Simulation summary

monoclinic HfO2 (P21/c, monoclinic), Ti_Hf–O_i pair, charge +1, spin 1/2, about C1 symmetry, nucleus: Ti with 7 O at 1.88 to 2.28 Å, part of the defect, 2.96 Å from the atom with the most spin; DD-PBE0 on HSE06 geometries; Voronoi atomic spin population ρ: -0.005 electrons
4H-CSi, Au_i, 4H polytype, charge +2, spin 1/2, about Cs symmetry, nucleus: Si with 4 C at 1.83 to 1.90 Å, 1.83 Å from the atom with the most spin; PBEsol on HSE06 geometries; Voronoi atomic spin population ρ: 0.013 electrons
diamond cubic Si (Fd-3m, cubic), Au_Si–Mn_i pair, charge +1, spin 3/2, about C3v symmetry, nucleus: Si with 4 Si at 2.34 to 2.35 Å, 4.84 Å from the atom with the most spin, mean of 3 alike; PBEsol on HSE06 geometries (remark: may be spin-contaminated; sensitive to the k-mesh); Voronoi atomic spin population ρ: 0.029 electrons
hexagonal La2O3, Y_La–H_i pair, charge 0, spin 1/2, about Cs symmetry, nucleus: La with 7 O at 2.35 to 2.74 Å, 4.81 Å from the atom with the most spin, mean of 2 alike; DD-PBE0 on HSE06 geometries (remark: this charge is never the stable one); Voronoi atomic spin population ρ: 0.004 electrons